Calculated properties

monoclinic TiPtS3Se [Cm], v_S^{×} (site 1 of 3), 36-atom cell, chemical potentials of the pure elements | PET-MAD-S 1.6 (machine-learned potential) (remark: doubtful: it includes the strain energy of another functional's geometry) | E_f 1.29 eV
Bi2O2BrI, Bi_I^{×} in a sheet, simulation box of 24 atoms | r2SCAN+D4 (remark: doubtful) | EA 5.41 eV
Cs2KI3, slab model of the (11-20) surface, ~10 Å thick ({110} of the parent cubic lattice), outermost Cs replaced by Na | SG4 | ionization potential 5.29 eV
2H-SnS2 | HSE06+D3(BJ) | computed width of the largest electronic gap close to EF 2.206 eV | computed HOMO-LUMO gap 2.206 eV; vs observed: band gap = 2.2 eV (298 K, direct)
cubic AlSb [F-43m], Br_Sb, 1/16 substitution | r2SCAN+D3(BJ)-ATM | substitutional energy 1.98 eV
tetragonal Ba2TiRuO6 [I4/mmm], O_i^{×}, 30-atom cell, chemical potentials of the pure elements | SCAN+rVV10 (remark: doubtful: it includes the strain energy of another functional's geometry) | E_f 2.04 eV
monoclinic Nb2RuTe4 [C2/m], (110)-oriented surface, 3.5 Å thick film | DFT-r2SCAN | mean nearest-neighbor separation 2.673 Å | slab thickness between the outermost nuclei 3.106 Å | smallest interatomic separation 2.662 Å
tetragonal Ti2In5 [P4/mbm] | DFT-r2SCAN | density of states within about 0.4 eV of the Fermi energy 0.614 states/eV per atom